Simulation summary

DFT-PBEsol predicts that rutile ZnF2 (P42/mnm) (remark: the highest of several in any direction) has a long-wavelength LO phonon frequency ωLO of 489 cm⁻¹.

DFT-r2SCAN gives barium manganite (P63mc) (remark: the highest of several in any direction; with HSE06's ε∞) a long-wavelength LO phonon frequency ωLO of 695 cm⁻¹.

r2SCAN+D4 gives spinel ZnCr2S4 (Fd-3m) (remark: the highest of several; with HSE06's ε∞) a long-wavelength LO phonon frequency ωLO of 400 cm⁻¹.

DFT (LDA) predicts that scheelite-type calcium molybdate (remark: the highest of several in any direction) has a long-wavelength LO phonon frequency ωLO of 915 cm⁻¹.

DFT-r2SCAN gives stannite copper cobalt tin sulfide (remark: the highest of several in any direction; with PBEsol+U's ε∞) a long-wavelength LO phonon frequency ωLO of 345 cm⁻¹.

revPBE+D3 gives Al2W3O12 (Pbcn) (remark: D3 may have made this false; the highest of several in any direction) a long-wavelength LO phonon frequency ωLO of 1031 cm⁻¹.

PBE0 gives delafossite CuLaO2 (R-3m) (remark: the highest of several in any direction) a long-wavelength LO phonon frequency ωLO of 701 cm⁻¹.

r2SCAN+D3 gives wolframite-type magnesium tungstate (P2/c) (remark: the highest of several in any direction) a long-wavelength LO phonon frequency ωLO of 929 cm⁻¹.

DFT-PBE gives pyrochlore yttrium dititanate (remark: the highest of several) a long-wavelength LO phonon frequency ωLO of 696 cm⁻¹.

RPBE gives franklinite (zinc ferrite) (remark: the highest of several) a long-wavelength LO phonon frequency ωLO of 484 cm⁻¹.

HSE06+D3 predicts that neodymium gallate (Pnma) (remark: the highest of several in any direction) has a long-wavelength LO phonon frequency ωLO of 679 cm⁻¹.

r2SCAN+rVV10 gives chromium(III) oxide (R-3c) (remark: the highest of several in any direction; with HSE06's ε∞) a long-wavelength LO phonon frequency ωLO of 755 cm⁻¹.

RPBE predicts that cubic KTO (remark: the highest of several) has a long-wavelength LO phonon frequency ωLO of 733 cm⁻¹.

LAK predicts that δ-titanium nitride (remark: the same as its TO mode, since it is a metal in this method) has a long-wavelength LO phonon frequency ωLO of 523 cm⁻¹.

r2SCANh gives xenotime YPO4 (I41/amd) (remark: the highest of several in any direction) a long-wavelength LO phonon frequency ωLO of 1202 cm⁻¹.

HSE06+D3 predicts that wurtzite cadmium selenide (remark: the highest of several in any direction) has a long-wavelength LO phonon frequency ωLO of 215 cm⁻¹. Experiment gives it a zone-centre LO phonon of 211 cm⁻¹.

r2SCAN+D3 gives bismoclite (bismuth chloride oxide) (remark: the highest of several in any direction) a long-wavelength LO phonon frequency ωLO of 542 cm⁻¹.

DFT (LDA) predicts that cuprous chromite (R-3m) (remark: the highest of several in any direction) has a long-wavelength LO phonon frequency ωLO of 761 cm⁻¹.

r2SCAN+rVV10 predicts that magnesium ferrite (Imma) (remark: the highest of several in any direction; with HSE06's ε∞) has a long-wavelength LO phonon frequency ωLO of 750 cm⁻¹.

r2SCAN+D4 gives lithium metagermanate (Cmc21) (remark: the highest of several in any direction) a long-wavelength LO phonon frequency ωLO of 908 cm⁻¹.

DFT-HSE06 predicts that CdSiP2 (I-42d) (remark: the highest of several in any direction) has a long-wavelength LO phonon frequency ωLO of 515 cm⁻¹.

RPBE predicts that olivine lithium nickel phosphate (remark: the highest of several in any direction) has a long-wavelength LO phonon frequency ωLO of 1090 cm⁻¹.

PBE0 gives perovskite potassium copper fluoride (I4/mcm) (remark: the highest of several in any direction) a long-wavelength LO phonon frequency ωLO of 547 cm⁻¹.

DFT-r2SCAN gives Nd2Zr2O7 (Fd-3m) (remark: the highest of several) a long-wavelength LO phonon frequency ωLO of 667 cm⁻¹.

PBE+D3 predicts that trimanganese tetraoxide (I41/amd) (remark: D3 may have made this false; the highest of several in any direction) has a long-wavelength LO phonon frequency ωLO of 618 cm⁻¹.

RPBE gives calcium tungstate (I41/a) (remark: the highest of several in any direction) a long-wavelength LO phonon frequency ωLO of 858 cm⁻¹.

DFT (LDA) gives K2SO4 (Pnma) (remark: the highest of several in any direction) a long-wavelength LO phonon frequency ωLO of 1193 cm⁻¹.

BLYP predicts that ilmenite-type cobalt(II) titanate (remark: the highest of several in any direction) has a long-wavelength LO phonon frequency ωLO of 658 cm⁻¹.

r2SCAN+D3 predicts that cesium hexafluorohafnate (P-3m1) (remark: the highest of several in any direction) has a long-wavelength LO phonon frequency ωLO of 535 cm⁻¹.

RPBE gives Co3O4 (Fd-3m) (remark: the highest of several) a long-wavelength LO phonon frequency ωLO of 570 cm⁻¹.

r2SCAN+rVV10 predicts that chalcopyrite CuGaS2 (I-42d) (remark: the highest of several in any direction) has a long-wavelength LO phonon frequency ωLO of 395 cm⁻¹.

PBE0 gives monazite-type lanthanum vanadate (remark: the highest of several in any direction) a long-wavelength LO phonon frequency ωLO of 969 cm⁻¹.